DFT results

1. GaRh₅Y₂Zn₂ (P4/mbm, tetragonal): DFT (r2SCAN) ε2 at 0.5 eV excluding the intraband (Drude) term 74, ε2 at 0.75 eV excluding the intraband (Drude) term 36, ε2 at 1 eV excluding the intraband (Drude) term 20, ε2 at 1.25 eV excluding the intraband (Drude) term 23, ε2 at 1.5 eV excluding the intraband (Drude) term 28, ε2 at 2 eV excluding the intraband (Drude) term 17
2. As₄Zn (P2₁/c, monoclinic): DFT (r2SCAN) ε2 at 0.5 eV excluding the intraband (Drude) term 2.1, ε2 at 0.75 eV excluding the intraband (Drude) term 2.6, ε2 at 1 eV excluding the intraband (Drude) term 4.0, ε2 at 1.25 eV excluding the intraband (Drude) term 5.8, ε2 at 1.5 eV excluding the intraband (Drude) term 7.2, ε2 at 2 eV excluding the intraband (Drude) term 13